DFT results

PBEsol gives HfFe4Zr in F-43m (-1% uniaxial strain along [001]) an energy relative to the unstrained cell of 0.694 meV/atom and a uniaxial stress, positive in tension of -1.539 GPa. PET-OMat-S (machine-learned potential) gives Nb4O5 in P42/nmc (-1.6% biaxial strain in the (110) plane) an energy relative to the unstrained cell of 6.985 meV/atom and a mean in-plane stress, positive in tension of -5.534 GPa. r²SCAN gives MnSb4Se7 in C2/m (UUD spin structure) a net moment of 0.14 μB per atom. PBEsol predicts that SnZnLu in P63/mmc has a density of 9.628 g/cm³, a mean distance to the nearest neighbour of 2.815 Å, a lattice constant a of 4.588 Å, a lattice constant c of 6.795 Å and a mean distance from the Lu site to its 14 nearest neighbours of 3.182 Å. SevenNet-0+D3(BJ) (machine-learned potential) gives lead zirconate titanate 50/50 in P4/mmm (remark: without LO-TO splitting) a top optical phonon of 736 cm⁻¹. PBEsol gives Ag3PSe4 in Pmn21 ((001) biaxial strain, ε = +3%) a volume of 24.1 Å³ per atom. SOGGA gives Ga2Se2Te in I41md ((001) biaxial strain, ε = -1.5%) a hole mass (harmonic mean over directions) of 0.335 m_e, an energy relative to the unstrained cell of 2.794 meV/atom and a mean in-plane stress, positive in tension of -1.002 GPa. DD-r²SCANH predicts that Be2Si2BiAs3 in C2 has an onset of strong absorption (10 per μm) of 2.503 eV, a reflectance at 589 nm of 35.11 %, a refractive index at 589 nm of 3.908, an extinction coefficient at 589 nm of 0.050, a refractive index at 193 nm of 1.609 and an extinction coefficient at 193 nm of 2.854. HISS gives C4Cl3CoO4Pb in R3 (in the C4Cl3CoO4Ge lattice) a mean electron mass of 2.36 electron masses. PBEsol+SOC gives VMg2O3 in Immm a largest spin moment on one atom of 2.324 μB and a largest orbital moment on one atom, in size of 0.031 μB. HSE12s predicts that BAl3AsSb3 in P3m1 has a calculated band gap of 0.00 eV. HSE06+D3 predicts that C7H4F2Se in P21/m (external pressure of 1 GPa) has a longest distance from Se to its first shell of neighbours of 1.813 Å and a change in volume of -9.666 %.